Task: estimate the PBEsol result for GaScN2 [#123].
Answer: formation energy -1.06 eV/atom

Q: What does PBE give for AlNbC2 [#186] (remark: doubtful: the gap is so narrow that the bands may be inverted)?
A: The hole mass (harmonic mean over directions) is 0.559 m_e.

Q: What does PET-OMAD-S (machine-learned potential) give for HfZr2TiO8 [#21] ((001) plane strained biaxially by +1%)?
A: The volume is 13.5 Å³/atom.

Task: estimate the PBE result for SnGe2SiO8 [#143] (under 15 GPa pressure).
Answer: lattice constant a 4.798 Å, lattice constant c 9.077 Å, density 3.854 g/cm³, mean distance to the nearest neighbour 1.677 Å, shortest distance from Si to its first shell of neighbours 1.576 Å and longest distance from Si to its first shell of neighbours 1.613 Å